Computed values

GGA-PBEsol predicts that CdSe on GaIn3As4 at +0% strain, cation first has an absolute barrier strain of 1.67 %.

GGA-PBEsol gives the Si₃Ge₅-on-GaAs stack (GaAs strain +0%, anion-first sequence) an absolute barrier strain of 1.35 %.